Calculated properties

We ran PBE on SnGeS$_{2}$ [#8] and found that its average S-site bond length (6 nearest neighbors) is 2.873 angstrom.
We ran PBE on MgCd2Zn2S5 [C2/m] and found that its average S-site bond length (6 nearest neighbors) is 2.655 angstrom.